Simulation summary

With r²SCAN+rVV10, we obtain for adsorption system of CO on hydroxylated HfO2(001) (monoclinic phase), 7.6 bridging OH nm^-2 (not dissociated, surface concentration 0.95E14 cm-2) an E_def,surf of 0.15 eV, a distortion energy of the adsorbate, E_dist,ads of 0.00 eV, an interaction energy of the strained adsorbate and surface in the distortion/interaction analysis of -0.61 eV, a nonlocal dispersion component of E_ads of -0.16 eV, a zero-point vibrational energy difference upon adsorption of 0.06 eV and a maximum adsorbate vibrational wavenumber (harmonic approximation) of 2207 cm^-1.
Calculations on BCl3 adsorbate on Si–CH3-functionalized α-cristobalite SiO2(101) (Si–CH3: 4.9 nm⁻²) (not dissociated, surface concentration 0.61E14 cm-2) with r²SCAN+rVV10 yield an E_def,surf of 0.00 eV, a distortion energy of the adsorbate, E_dist,ads of 0.00 eV, an interaction energy of the strained adsorbate and surface in the distortion/interaction analysis of -0.25 eV, a nonlocal dispersion component of E_ads of -0.18 eV, a zero-point vibrational energy difference upon adsorption of 0.01 eV and a maximum adsorbate vibrational wavenumber (harmonic approximation) of 952 cm^-1.
With r²SCAN+rVV10, we obtain for adsorbed SiHCl3 on a bare monoclinic ZrO2 (-111) surface (not dissociated, surface concentration 0.75E14 cm-2) (remark: at best metastable, as a reacted form is lower in r2SCAN+rVV10) an E_def,surf of 0.77 eV, a distortion energy of the adsorbate, E_dist,ads of 2.08 eV, an interaction energy of the strained adsorbate and surface in the distortion/interaction analysis of -4.39 eV, a nonlocal dispersion component of E_ads of -0.46 eV, a zero-point vibrational energy difference upon adsorption of 0.05 eV and a maximum adsorbate vibrational wavenumber (harmonic approximation) of 1942 cm^-1.
Calculations on InMe3 adsorbed on fluorinated α-Al2O3(0001), with 15.3 bridging F per nm² (not dissociated, surface concentration 0.73E14 cm-2) with r²SCAN+rVV10 yield an E_def,surf of 0.01 eV, a distortion energy of the adsorbate, E_dist,ads of 0.01 eV, an interaction energy of the strained adsorbate and surface in the distortion/interaction analysis of -0.47 eV and a nonlocal dispersion component of E_ads of -0.31 eV.
Calculations on octafluorocyclobutane adsorbed on Si(100)-(2×1), with one OH and one H on each dimer, and every OH on the same side of the row (not dissociated, surface concentration 0.85E14 cm-2) with r²SCAN+rVV10 yield an E_def,surf of 0.05 eV, a distortion energy of the adsorbate, E_dist,ads of 0.01 eV, an interaction energy of the strained adsorbate and surface in the distortion/interaction analysis of -0.45 eV and a nonlocal dispersion component of E_ads of -0.28 eV.
Calculations on CHF3 adsorbed on bare Cu(111) (coverage 1.14 per nm², intact) with r²SCAN+rVV10 yield an E_def,surf of 0.00 eV, a distortion energy of the adsorbate, E_dist,ads of 0.00 eV, an interaction energy of the strained adsorbate and surface in the distortion/interaction analysis of -0.23 eV, a nonlocal dispersion component of E_ads of -0.16 eV, a zero-point vibrational energy difference upon adsorption of 0.00 eV and a maximum adsorbate vibrational wavenumber (harmonic approximation) of 3062 cm^-1.
Calculations on OH adsorbed on bare Si0.5Ge0.5(100), with buckled dimers (p(2×2)) (coverage 0.82 per nm², intact) with r²SCAN+rVV10 (remark: one random arrangement of the alloy) yield an E_def,surf of 0.66 eV, a distortion energy of the adsorbate, E_dist,ads of 0.00 eV, an interaction energy of the strained adsorbate and surface in the distortion/interaction analysis of -5.04 eV, a nonlocal dispersion component of E_ads of -0.07 eV, a zero-point vibrational energy difference upon adsorption of 0.14 eV and a maximum adsorbate vibrational wavenumber (harmonic approximation) of 3806 cm^-1.
Calculations on SiMe3Cl adsorbed on Co(0001), with a full layer of H in fcc hollows (not dissociated, surface concentration 1.19E14 cm-2) with r²SCAN+rVV10 yield an E_def,surf of 0.00 eV, a distortion energy of the adsorbate, E_dist,ads of 0.00 eV, an interaction energy of the strained adsorbate and surface in the distortion/interaction analysis of -0.40 eV and a nonlocal dispersion component of E_ads of -0.33 eV.
With r²SCAN+rVV10, we obtain for Sn(NMe2)4 adsorbed on bare cubic TaN(100), distorted (not dissociated, surface concentration 0.65E14 cm-2) (remark: the thin slab distorts; the surface is metastable, as it has a lower form; at best metastable, as a reacted form is lower in r2SCAN+rVV10) an E_def,surf of 0.48 eV, a distortion energy of the adsorbate, E_dist,ads of 1.58 eV, an interaction energy of the strained adsorbate and surface in the distortion/interaction analysis of -5.64 eV and a nonlocal dispersion component of E_ads of -1.21 eV.
With r²SCAN+rVV10, we obtain for trimethyl(pyrrolidino)silane adsorbed on bare TiN(100) (not dissociated, surface concentration 0.86E14 cm-2) an E_def,surf of 0.09 eV, a distortion energy of the adsorbate, E_dist,ads of 0.30 eV, an interaction energy of the strained adsorbate and surface in the distortion/interaction analysis of -1.59 eV and a nonlocal dispersion component of E_ads of -0.76 eV.
Calculations on PH3 adsorbed on bare W(110) (coverage 0.88 per nm², intact) with r²SCAN+rVV10 (remark: at best metastable, as a reacted form is lower in r2SCAN+rVV10) yield an E_def,surf of 0.07 eV, a distortion energy of the adsorbate, E_dist,ads of 0.03 eV, an interaction energy of the strained adsorbate and surface in the distortion/interaction analysis of -1.67 eV, a nonlocal dispersion component of E_ads of -0.23 eV, a zero-point vibrational energy difference upon adsorption of 0.08 eV and a maximum adsorbate vibrational wavenumber (harmonic approximation) of 2388 cm^-1.
With r²SCAN+rVV10, we obtain for HCl adsorbate on NH2/NH-terminated β-Si3N4(0001) (6.0 NH2 nm⁻², 6.0 NH nm⁻²) (not dissociated, surface concentration 0.67E14 cm-2) (remark: at best metastable, as a reacted form is lower in r2SCAN+rVV10) an E_def,surf of 0.00 eV, a distortion energy of the adsorbate, E_dist,ads of 0.00 eV, an interaction energy of the strained adsorbate and surface in the distortion/interaction analysis of -0.14 eV, a nonlocal dispersion component of E_ads of -0.08 eV, a zero-point vibrational energy difference upon adsorption of 0.03 eV and a maximum adsorbate vibrational wavenumber (harmonic approximation) of 2949 cm^-1.
With r²SCAN+rVV10, we obtain for SiHMe3 adsorbed on 4H-SiC(0001), with one H on each top Si atom (not dissociated, surface concentration 1.02E14 cm-2) an E_def,surf of 0.00 eV, a distortion energy of the adsorbate, E_dist,ads of 0.00 eV, an interaction energy of the strained adsorbate and surface in the distortion/interaction analysis of -0.25 eV and a nonlocal dispersion component of E_ads of -0.22 eV.